{"compound": "rhombohedral Al2CS", "space_group": "R3m, no. 160", "system": "+0.5% uniaxial strain along [1-100]", "method": "PBE", "mean transverse strain [%]": -0.111}
{"compound": "trigonal Zn6SeTe5", "space_group": "P3m1, no. 156", "system": "+2% uniaxial strain along [1-100]", "method": "PBEsol", "mean transverse strain [%]": -0.547}
{"compound": "4H-SiC", "system": "-3% uniaxial strain along [0001]", "method": "PBEsol", "mean transverse strain [%]": 0.321}
{"compound": "tetragonal LaC2", "space_group": "I4/mmm, no. 139", "system": "+0.8% uniaxial strain along [001]", "method": "PBEsol", "mean transverse strain [%]": -0.089}
{"compound": "trigonal ordered Si0.5Ge0.25Sn0.25", "space_group": "P3m1, no. 156", "system": "+2.25% uniaxial strain along [11-20]", "method": "PBE", "mean transverse strain [%]": -0.426}
{"compound": "kesterite Cu2ZnSnSe4", "space_group": "I-4, no. 82", "system": "-2.25% uniaxial strain along [001]", "method": "PBE", "mean transverse strain [%]": 0.864}
{"compound": "rhombohedral ordered Cd0.4Zn0.6S0.6Se0.4", "space_group": "R3m, no. 160", "system": "-1.5% uniaxial strain along [0001]", "method": "r2SCAN", "mean transverse strain [%]": 0.460}
{"compound": "trigonal In3GaAl2N6", "space_group": "P3m1, no. 156", "system": "+0.75% uniaxial strain along [1-100]", "method": "PBEsol", "mean transverse strain [%]": -0.203}